{"compound": "bare Ru(0001) surface", "system": "surface Ru atom (bonded to 9 Ru, and to N and Ta of the adsorbate; 0.2 Å above the adsorbate-free surface's top heavy atom) beside intact adsorbed Ta(NMe2)5, surface concentration Γ = 0.99 nm⁻²", "method": "r2SCAN+rVV10", "remark": "at best metastable, as a reacted form is lower", "lower end of the Ru–Ru bond-length range [Å]": 2.69, "largest bond length d(Ru–Ru) [Å]": 2.77, "d(Ru–N_ads) [Å]": 2.18, "d(Ru–Ta_ads) [Å]": 2.87}